Simulation summary

compound & symmetry & system & theory & density of states within about 0.4 eV of the Fermi energy [states/eV per atom] \\
\hline
HfK$_2$O$_6$Ta & Fm-3m & neutral N at an interstitial site, 40-atom host supercell & HSE06 & 0.183 \\
B$_3$V & C2/m & substitutional C on the B site (4-fold site), 1 of 18 replaced & r2SCAN+D3(BJ)-ATM & 0.149 \\